First-principles data

Task: estimate the r2SCAN result for CeRhGa (space group Pnma).
Answer: plasma frequency 2.37 eV, rms Fermi velocity 1.75 ×10⁵ m/s, resistivity times mean free path 19.7 ×10⁻¹⁶ Ω m², lowest plasma frequency 2.13 eV, highest plasma frequency 2.73 eV and resistivity times mean free path along best axis 15.7 ×10⁻¹⁶ Ω m²

Task: estimate the r2SCAN result for FePdAgAu (space group P4mm).
Answer: plasma frequency 6.07 eV, rms Fermi velocity 6.31 ×10⁵ m/s, resistivity times mean free path 11.0 ×10⁻¹⁶ Ω m², lowest plasma frequency 5.98 eV, highest plasma frequency 6.11 eV and resistivity times mean free path along best axis 10.1 ×10⁻¹⁶ Ω m²

Q: What does r2SCAN give for Ti2Pd9Pt (space group P4/mmm)?
A: The plasma frequency is 3.44 eV, the rms Fermi velocity is 3.00 ×10⁵ m/s, the resistivity times mean free path is 16.2 ×10⁻¹⁶ Ω m², the lowest plasma frequency is 2.08 eV, the highest plasma frequency is 3.94 eV and the resistivity times mean free path along best axis is 12.8 ×10⁻¹⁶ Ω m².

Q: What does r2SCAN give for LaIrZn2 (space group Cmcm)?
A: The plasma frequency is 3.94 eV, the rms Fermi velocity is 4.77 ×10⁵ m/s, the resistivity times mean free path is 16.5 ×10⁻¹⁶ Ω m², the lowest plasma frequency is 2.48 eV, the highest plasma frequency is 4.70 eV and the resistivity times mean free path along best axis is 11.7 ×10⁻¹⁶ Ω m².